- magnesium hafnium silver boride (MgHfAgB3) (space group P-3m1): r2SCAN shear modulus 97 GPa, Young's modulus 236 GPa
- hafnium niobium carbide (HfNb2C3) (space group P-3m1): r2SCAN shear modulus 212 GPa, Young's modulus 512 GPa
- AgRh2Ir3Sb4Te2Se6 (space group P-1): r²SCAN+rVV10 shear modulus 68 GPa, Young's modulus 173 GPa
- Ni-Pd compound Ni7Pd (space group P4/mmm): r2SCAN shear modulus 98 GPa, Young's modulus 254 GPa